the ZrPt3/InAlP2 (001) interface was studied in r²SCAN with HSE06 band edges (remark: this method failed its lab check), where its φ_Bn equals 1.04 eV and its φ_Bp equals 1.20 eV.
Within r²SCAN with HSE06 band edges, Pt3In on ZnO(000-1) (remark: this method failed its lab check) is found to have a φ_Bn of 0.05 eV and a φ_Bp of 2.45 eV.
the hexagonal V2AlC (0001)/C-type Dy2O3 (110) interface was studied in r²SCAN+rVV10 with HSE06 band edges (remark: this method failed a lab check: a barrier's change between two metals on one substrate; 4f levels left out), where its φ_Bn equals 1.12 eV and its φ_Bp equals 4.37 eV.
Within r²SCAN+rVV10 with HSE06 band edges, Fm-3m TbAs(100) on R-3 La4Ti3O12(0001) (remark: this method failed a lab check: a barrier's change between two metals on one substrate; 4f levels left out) is found to have a φ_Bn of 0.49 eV and a φ_Bp of 4.01 eV.